C10H18Br2N4Se2Sn in P-1 by rVV10 (remark: doubtful) -> harmonic mean of the directional hole effective masses 2.546 m0
Hf2GeSiO8 in P-4m2, +0.5% biaxial strain in the (001) plane by DFT-LDA -> harmonic mean of the directional hole effective masses 3.211 m0
BeSiN2 in Pca21 by r2SCAN meta-GGA (remark: doubtful) -> harmonic mean of the directional hole effective masses 1.502 m0
cubic Ac2 Fe1 Na1 O6 in Fm-3m, No. 225 by optB88-vdW (remark: not the ground state; doubtful) -> harmonic mean of the directional hole effective masses 2.469 m0
monoclinic H1 Na1 Se1 in P2<sub>1</sub>/m, No. 11, shear strain of +2.25% between the [001] and [010] directions by r2SCAN meta-GGA (remark: doubtful) -> harmonic mean of the directional hole effective masses 0.730 m0
γ-MgH<sub>2</sub>, uniaxially strained by +0.8% along [010] by r2SCAN meta-GGA -> harmonic mean of the directional hole effective masses 1.207 m0, elastic strain energy 0.119 meV/atom, uniaxial stress (+ tensile, − compressive) 0.635 GPa
1:2 ordered perovskite Ba<sub>3</sub>NiNb<sub>2</sub>O<sub>9</sub>, uniaxially strained by -2.25% along [11-20] by DFT (PBEsol) (remark: doubtful) -> harmonic mean of the directional hole effective masses 3.158 m0
triclinic C<sub>18</sub>H<sub>12</sub>N<sub>4</sub> in P-1, No. 2, +1.5% (001) biaxial strain by non-SCC DFTB+LJ (tight binding) (remark: doubtful) -> harmonic mean of the directional hole effective masses 5.701 m0
Sn2Pb2SSe3 in P3m1, at 4.5 GPa by DFT-LDA -> harmonic mean of the directional hole effective masses 0.142 m0
Ba3Sc2Bi4 in C2/m, -0.75% biaxial strain in the (100) plane by DFT (PBEsol) (remark: doubtful: the gap is so narrow that the bands may be inverted) -> harmonic mean of the directional hole effective masses 0.435 m0
trirutile-type MgTa<sub>2</sub>O<sub>6</sub>, uniaxially strained by +3% along [110] by r2SCAN meta-GGA -> harmonic mean of the directional hole effective masses 2.194 m0, elastic strain energy 11.31 meV/atom, uniaxial stress (+ tensile, − compressive) 10.35 GPa
monoclinic Br1 Pd1 Se1 in C2/m, No. 12, lattice fixed to that of PdSBr by MS2 (remark: doubtful) -> harmonic mean of the directional hole effective masses 1.352 m0
rhombohedral Cl6 Ga1 Sb1 in R-3, No. 148 by DFT (PBEsol) (remark: doubtful) -> harmonic mean of the directional hole effective masses 1.543 m0
monoclinic C<sub>4</sub>H<sub>6</sub>O<sub>2</sub> in P2<sub>1</sub>/c, No. 14, at a pressure of 3 GPa by r2SCAN+D4 -> harmonic mean of the directional hole effective masses 3.358 m0
rhombohedral C5 N4 in R3c, No. 161 by rev-vdW-DF2 (remark: doubtful) -> harmonic mean of the directional hole effective masses 3.010 m0
orthorhombic Ba1 Pb4 S5 in Immm, No. 71 by r2SCAN meta-GGA (remark: doubtful) -> harmonic mean of the directional hole effective masses 0.290 m0